[r2SCAN shifted to the HSE06 gap] beta-Li3GaF6: zero-frequency electronic refractive index = 1.40, high-frequency dielectric constant = 1.96, refractive index n (λ = 589 nm) = 1.40, birefringence Δn at long wavelengths = 0.007, birefringence at 589 nm = 0.007, V-number = 110
[r2SCAN+rVV10 shifted to the HSE06 gap] TlIn4I5 (R-3m, rhombohedral): zero-frequency electronic refractive index = 2.65, high-frequency dielectric constant = 7.04, refractive index n (λ = 589 nm) = 3.07, birefringence Δn at long wavelengths = 0.003, birefringence at 589 nm = 0.011, threshold energy for direct absorption of 1 per micrometer = 1.74 eV
[r2SCAN+rVV10 shifted to the HSE06 gap] K3WOS3Cl (Pca21, orthorhombic): zero-frequency electronic refractive index = 1.97, high-frequency dielectric constant = 3.90, refractive index n (λ = 589 nm) = 2.07, birefringence Δn at long wavelengths = 0.054, birefringence at 589 nm = 0.076, V-number = 12
[r2SCAN+rVV10 shifted to the HSE06 gap] RbCmCl4 (P-1, triclinic): zero-frequency electronic refractive index = 1.73, high-frequency dielectric constant = 2.99, refractive index n (λ = 589 nm) = 1.75, birefringence Δn at long wavelengths = 0.034, birefringence at 589 nm = 0.036, V-number = 49
[r2SCAN+U shifted to the HSE06 gap] Li3Mn2O5 (P-1, triclinic): zero-frequency electronic refractive index = 2.16, high-frequency dielectric constant = 4.65, refractive index n (λ = 589 nm) = 2.25, birefringence Δn at long wavelengths = 0.194, birefringence at 589 nm = 0.217, V-number = 14
[r2SCAN+U shifted to the HSE06 gap] NaBiMoReO8 (I-4, tetragonal): zero-frequency electronic refractive index = 2.44, high-frequency dielectric constant = 5.98, refractive index n (λ = 589 nm) = 1.91, birefringence Δn at long wavelengths = 0.339, birefringence at 589 nm = 0.651, threshold energy for direct absorption of 1 per micrometer = 1.72 eV
[r2SCAN shifted to the HSE06 gap] hexagonal K2GeF6 (P63mc, hexagonal): zero-frequency electronic refractive index = 1.41, high-frequency dielectric constant = 1.99, refractive index n (λ = 589 nm) = 1.42, birefringence Δn at long wavelengths = 0.005, birefringence at 589 nm = 0.005, V-number = 120 [measured: K2GeF6 (hexagonal): refractive index 1.381 (at 589 nm, along c)]
[r2SCAN shifted to the HSE06 gap] Cs2KAlH6 (Fm-3m): zero-frequency electronic refractive index = 1.80, high-frequency dielectric constant = 3.23, refractive index n (λ = 589 nm) = 1.84, V-number = 25, threshold energy for direct absorption of 1 per micrometer = 4.90 eV, computed onset–gap separation (E_onset − E_gap) = 0.95 eV
[r2SCAN shifted to the HSE06 gap] K3Zn2Cl2F5 (I4/mmm, tetragonal): zero-frequency electronic refractive index = 1.57, high-frequency dielectric constant = 2.46, refractive index n (λ = 589 nm) = 1.58, birefringence Δn at long wavelengths = 0.035, birefringence at 589 nm = 0.038, V-number = 64
[r2SCAN shifted to the HSE06 gap] K3Ge(OH)S3·H2O (P-1, triclinic): zero-frequency electronic refractive index = 1.81, high-frequency dielectric constant = 3.27, refractive index n (λ = 589 nm) = 1.85, birefringence Δn at long wavelengths = 0.116, birefringence at 589 nm = 0.132, V-number = 26
[r2SCAN shifted to the HSE06 gap] In2IrO6 (P42/mnm, tetragonal): zero-frequency electronic refractive index = 2.85, high-frequency dielectric constant = 8.11, refractive index n (λ = 589 nm) = 2.15, birefringence Δn at long wavelengths = 0.043, birefringence at 589 nm = 0.224, threshold energy for direct absorption of 1 per micrometer = 1.42 eV
[r2SCAN+rVV10 shifted to the HSE06 gap] (NH4)2SnP4O13 (P-1, triclinic): zero-frequency electronic refractive index = 1.57, high-frequency dielectric constant = 2.48, refractive index n (λ = 589 nm) = 1.58, birefringence Δn at long wavelengths = 0.016, birefringence at 589 nm = 0.017, V-number = 74
[r2SCAN+rVV10 shifted to the HSE06 gap] PdF5 (C2/c, monoclinic): zero-frequency electronic refractive index = 2.60, high-frequency dielectric constant = 6.77, refractive index n (λ = 589 nm) = 2.12, birefringence Δn at long wavelengths = 0.268, birefringence at 589 nm = 1.716, threshold energy for direct absorption of 1 per micrometer = 1.45 eV
[r2SCAN+rVV10 shifted to the HSE06 gap] C3H5N3O8 (Cmc21, orthorhombic): zero-frequency electronic refractive index = 1.64, high-frequency dielectric constant = 2.69, refractive index n (λ = 589 nm) = 1.66, birefringence Δn at long wavelengths = 0.106, birefringence at 589 nm = 0.115, V-number = 43
[r2SCAN+rVV10 shifted to the HSE06 gap] C8H10Br3Cu2NO2 (P-1, triclinic): zero-frequency electronic refractive index = 1.89, high-frequency dielectric constant = 3.56, refractive index n (λ = 589 nm) = 1.92, birefringence Δn at long wavelengths = 0.185, birefringence at 589 nm = 0.205, threshold energy for direct absorption of 1 per micrometer = 1.40 eV
[r2SCAN+rVV10 shifted to the HSE06 gap] C8H16N6S2 (C2/c, monoclinic): zero-frequency electronic refractive index = 1.76, high-frequency dielectric constant = 3.10, refractive index n (λ = 589 nm) = 1.81, birefringence Δn at long wavelengths = 0.230, birefringence at 589 nm = 0.299, V-number = 15
[r2SCAN shifted to the HSE06 gap + spin-orbit coupling] BaSrAgBi (F-43m, cubic): zero-frequency electronic refractive index = 5.82, high-frequency dielectric constant = 33.9, refractive index n (λ = 589 nm) = 3.50, threshold energy for direct absorption of 1 per micrometer = 0.59 eV, computed onset–gap separation (E_onset − E_gap) = 0.43 eV, threshold energy for direct absorption of 10 per micrometer = 0.60 eV
[r2SCAN+rVV10 shifted to the HSE06 gap] K2ThBr4Cl2 (C2/m, monoclinic): zero-frequency electronic refractive index = 1.75, high-frequency dielectric constant = 3.07, refractive index n (λ = 589 nm) = 1.79, birefringence Δn at long wavelengths = 0.039, birefringence at 589 nm = 0.045, V-number = 32
[r2SCAN shifted to the HSE06 gap + spin-orbit coupling] Ba2InAsTe5 (Cmc21, orthorhombic): zero-frequency electronic refractive index = 3.22, high-frequency dielectric constant = 10.4, refractive index n (λ = 589 nm) = 3.95, birefringence Δn at long wavelengths = 0.597, birefringence at 589 nm = 1.125, threshold energy for direct absorption of 1 per micrometer = 1.47 eV
[r2SCAN shifted to the HSE06 gap] delafossite YCuO2 (R-3m): zero-frequency electronic refractive index = 2.05, high-frequency dielectric constant = 4.21, refractive index n (λ = 589 nm) = 2.13, birefringence Δn at long wavelengths = 0.143, birefringence at 589 nm = 0.183, V-number = 17
[r2SCAN shifted to the HSE06 gap] YTaO4 (P21/c, monoclinic): zero-frequency electronic refractive index = 2.05, high-frequency dielectric constant = 4.21, refractive index n (λ = 589 nm) = 2.10, birefringence Δn at long wavelengths = 0.105, birefringence at 589 nm = 0.110, V-number = 32
[r2SCAN+rVV10 shifted to the HSE06 gap] Cs2SrPbBr6 (P4/mmm, tetragonal): zero-frequency electronic refractive index = 1.86, high-frequency dielectric constant = 3.47, refractive index n (λ = 589 nm) = 1.95, birefringence Δn at long wavelengths = 0.071, birefringence at 589 nm = 0.126, V-number = 9.9
[r2SCAN+U+rVV10 shifted to the HSE06 gap] (NH4)2MnF6 (P63mc, hexagonal): zero-frequency electronic refractive index = 1.57, high-frequency dielectric constant = 2.46, refractive index n (λ = 589 nm) = 1.59, birefringence Δn at long wavelengths = 0.000, birefringence at 589 nm = 0.000, V-number = 44
[r2SCAN shifted to the HSE06 gap] K4CoIr3S8 (R-3m, rhombohedral): zero-frequency electronic refractive index = 2.75, high-frequency dielectric constant = 7.56, refractive index n (λ = 589 nm) = 3.22, birefringence Δn at long wavelengths = 0.545, birefringence at 589 nm = 0.926, threshold energy for direct absorption of 1 per micrometer = 2.05 eV